crystal, symmetry, method, result
cubic Zn4MnZr, "F-43m, No. 216", DFT (PBEsol), "D(E) averaged from about 0.4 eV below to about 0.4 eV above EF 0.424 states/eV per atom; electron spin polarization in an energy window around EF -71.02 %; largest local magnetic moment (spin contribution) 2.082 Bohr magnetons; magnetocrystalline anisotropy energy E_MCA (positive favors an easy axis) 0.000 meV atom⁻¹; MCA energy density (+ easy axis, − easy plane) 0.000 MJ/m³; μ_orb of the most magnetic element 0.013 Bohr magnetons"
Mg3PdIn, C2/m, DFT (PBEsol), E_f -0.3 eV atom⁻¹